Simulation summary

crystal  symmetry  system  theory  remark  result
ordered Si0.125Ge0.875  P-43m  -  DFT-PBE  -  energy of mixing from Ge and Si in the Fd-3m structure 9.870 meV/atom
ScGe2SbTe5  P3m1  neutral Te-site vacancy (V_Te) (next to 6 Ge), 36-atom supercell, elemental reference states  DFT (LDA)  doubtful: it includes the strain energy of another functional's geometry  formation energy 2.74 eV
W2MoSi6(001) slab  C2/m  4.5 Å thick  WC  -  work function 4.70 eV
ordered MgS0.5Se0.5  P-4m2  neutral Mg-site vacancy (V_Mg), 32-atom supercell, elemental reference states  DFT-PBE  -  formation energy 5.50 eV